Simulation summary

According to HSE06-D3(BJ)//r2SCAN+rVV10, a neutral Te atom on P's site in clean (110) surface of GaP (periodic surface cell, 1.25 nm²) (remark: r2SCAN+rVV10 missed its lab check; its electronic state is in doubt; may include the trapping of the dopant's carrier) has a segregation energy from the sixth atomic layer to the top atomic layer (negative if favourable) of -1.36 eV, a segregation energy from the sixth atomic layer to the second atomic layer (negative if favourable) of -0.40 eV, a segregation energy from the sixth atomic layer to the third atomic layer (negative if favourable) of -0.44 eV and a segregation energy from the sixth atomic layer to the fourth atomic layer (negative if favourable) of -0.25 eV.
According to rev-vdW-DF2//r2SCAN+rVV10, a neutral Si atom on Ga's site in clean (110) surface of GaSb (periodic surface cell, 1.58 nm²) (remark: r2SCAN+rVV10 missed its lab check) has a segregation energy from the sixth atomic layer to the top atomic layer (negative if favourable) of -0.35 eV, a segregation energy from the sixth atomic layer to the second atomic layer (negative if favourable) of -0.12 eV, a segregation energy from the sixth atomic layer to the third atomic layer (negative if favourable) of -0.10 eV and a segregation energy from the sixth atomic layer to the fourth atomic layer (negative if favourable) of 0.03 eV.
According to RPBE//r2SCAN+rVV10, a neutral As atom on N's site in clean (10-10) surface of InN (periodic surface cell, 1.61 nm²) (remark: r2SCAN+rVV10 missed its lab check) has a segregation energy from the sixth atomic layer to the top atomic layer (negative if favourable) of -2.23 eV, a segregation energy from the sixth atomic layer to the second atomic layer (negative if favourable) of -0.50 eV, a segregation energy from the sixth atomic layer to the third atomic layer (negative if favourable) of -0.45 eV and a segregation energy from the sixth atomic layer to the fourth atomic layer (negative if favourable) of -0.05 eV.